Calculated properties

DFT (LDA) predicts that iron selenide (FeSe) (F-43m) (remark: not the ground state) has a net moment of 0.19 μB per atom.

DFT-PBEsol predicts that a sheet of WMoO6 (+1.6% biaxial strain in its plane) (remark: doubtful) has a mean distance to the nearest neighbour of 1.770 Å, a shortest distance from W to its first shell of neighbours of 1.684 Å and a longest distance from W to its first shell of neighbours of 2.102 Å.

DFT-PBEsol predicts that aluminum arsenide (AlAs) (keeping the AlP lattice) has a theoretical smallest direct gap of 2.781 eV. Experimentally, unstrained AlAs (zincblende, F-43m) has a smallest direct gap of 3.1 eV (low temperature).

DFT-PBEsol predicts that LiRh (P-6m2) (biaxially strained by -1% in the (0001) plane) (remark: without LO-TO splitting) has a top optical phonon of 438 cm⁻¹.

DFT-PBEsol predicts that Mg2Zn3O5 (R3m) has a lattice constant a of 3.230 Å, a lattice constant c of 39.41 Å, a density of 4.543 g/cm³, a mean distance to the nearest neighbour of 1.972 Å, a shortest distance from Zn to its first shell of neighbours of 1.972 Å and a longest distance from Zn to its first shell of neighbours of 1.982 Å.

DFT-r2SCAN gives WTaRh3Al7 (P312) an energy of formation of -0.38 eV per atom.

PET-OMat-S (machine-learned potential) gives BaLi2SnSe4 (I-42m) an energy of formation of -1.18 eV per atom.

DFT-r2SCAN gives TiRuO3 (R3c) a mean electron mass of 1.44 electron masses.

DFT (LDA) predicts that Pt₃Li₃ZnSn (Pmm2) has a density of 11.41 g/cm³, a mean distance to the nearest neighbour of 2.641 Å, a lattice constant a of 4.350 Å, a lattice constant b of 5.574 Å, a lattice constant c of 4.743 Å and a mean distance from the Li site to its 12 nearest neighbours of 2.731 Å.

DFT-PBE gives K4CdP2 (R-3m) (on the lattice of K4ZnP2) a lowest optical phonon at the zone centre (negative if imaginary) of 44.74 cm⁻¹.

DFT-PBE gives ordered Sn₀.₈₇₅Si₀.₁₂₅ (P3m1) a shear modulus (Hill average) of 21.64 GPa, a Young's modulus (Hill average) of 54.83 GPa, an elastic constant C11 of 69.23 GPa, an elastic constant C12 of 27.39 GPa, an elastic constant C13 of 19.94 GPa and an elastic constant C33 of 79.62 GPa.

DFT-r2SCAN gives TiCr₃N₂ (Imm2) (keeping the TiMo₃N₂ lattice) (remark: doubtful) a density of states within about 0.2 eV of the Fermi level of 1.058 states/eV per atom.

DFT-PBE predicts that Cu₂InSb (Pmma) (keeping the Ni₂InSb lattice) has a mean distance to the nearest neighbour of 2.588 Å and a mean distance from the Cu site to its 8 nearest neighbours of 2.615 Å.

PET-OMat-S (machine-learned potential) gives CrMo₇N₈ (P3m1) a volume of 9.9 Å³ per atom.

PET-OMat-S (machine-learned potential) predicts that ordered Sr₀.₅Ca₀.₅O (P4/mmm) has a volume of 16.0 Å³ per atom.

MACE-MPA-0 (machine-learned potential) gives CrFeCo₂N₄ (Cm) a bulk modulus of 84 GPa.

DFT-PBEsol predicts that Nb3AlC2 (P63/mmc) (-1.5% uniaxial strain along [0001]) has a volume of 13.1 Å³ per atom.

DFT-PBEsol predicts that NaBiS2 (R-3m) (-0.8% biaxial strain in the (0001) plane) (remark: doubtful) has a hole mass (harmonic mean over directions) of 1.197 m_e.

r2SCAN+rVV10 predicts that MgLu₂Ga (Fm-3m) has a density of states within about 0.2 eV of the Fermi level of 0.541 states/eV per atom, a mean Fermi velocity of 4.479 10⁵ m/s, a shear modulus (Hill average) of 35.31 GPa, a Young's modulus (Hill average) of 88.27 GPa, an elastic constant C11 of 77.75 GPa and an elastic constant C12 of 49.41 GPa.

revPBE+D3(BJ) gives a two-dimensional crystal of ordered AlSe₀.₅S₀.₅ (remark: doubtful) an electron affinity of 3.89 eV.

DFT-PBE gives cubic CaVO3 (Pm-3m) (at 6 GPa) a theoretical band gap of 0.00 eV.

DFT-PBE gives Li₂Co₃VO₈ (R-3m) a theoretical band gap of 0.30 eV.

DFT-r2SCAN gives LaRhGe₃ (I4mm) (biaxially strained by -3% in the (110) plane) a density of states within about 0.2 eV of the Fermi level of 0.337 states/eV per atom, an energy relative to the unstrained cell of 21.77 meV/atom and a mean in-plane stress, positive in tension of -5.812 GPa.

PBEsol+D3(BJ) gives Al₃P₂As (Imm2) (biaxially strained by +0.8% in the (001) plane) a theoretical smallest direct gap of 1.442 eV.